t-zirconium(IV) oxide, under an applied pressure of 2 GPa
functional: PBEsol
theoretical smallest direct gap: 4.063 eV
experimental value: ZrO2 (tetragonal, P42/nmc): smallest direct gap 5.87 eV (film, nanostructure, 5 nm layers in Al2O3 nanolaminate, Al2O3 absorption subtracted, optical transmission and reflection)

ordered MgS0.5Te0.5 (P3m1, #156), (11-20) in-plane biaxial strain of -2%
functional: PBE
theoretical smallest direct gap: 1.476 eV

CaZrO3 (calcium zirconium trioxide) (Cm, #8)
functional: HSE06@PBE
theoretical smallest direct gap: 5.004 eV

HfSi4C5 (R3m, #160)
functional: LDA
theoretical smallest direct gap: 1.311 eV

SnZnO2 (Pm)
functional: PBE+D3(BJ)
theoretical smallest direct gap: 0.323 eV

SnTiPb2O6 (Amm2, #38), shear strain of +2.4% between the [010] and [001] directions
functional: TPSS
remark: doubtful: the cells may differ in a second way, such as a distortion that only some of them made, so their differences needn't come from the stated change
theoretical smallest direct gap: 2.286 eV

BN, sheet, +0.75% biaxial strain in its plane
functional: HSE06
theoretical smallest direct gap: 6.070 eV

ordered Ge0.0625Si0.9375 (Amm2, #38), under biaxial strain of -2.4% in the (010) plane, other dimensions fixed
functional: GFN1-xTB (tight binding)
theoretical smallest direct gap: 0.264 eV